BEEF-vdW gives In₃NAsSb (Cm) (Cm order with 33% unlike pairs) a density of states within about 0.4 eV of the Fermi level of 0.191 states/eV per atom.